crystal, symmetry, functional, "electrons per atom (filled shells, Cr 3d)", "band centre from the Fermi level (filled shells, Cr 3d) [eV]", "electrons per atom (filled shells, Co 3d)", "band centre from the Fermi level (filled shells, Co 3d) [eV]"
CrCo7, P-6m2, DFT (r2SCAN), 5.0, -3.03, 7.8, -2.68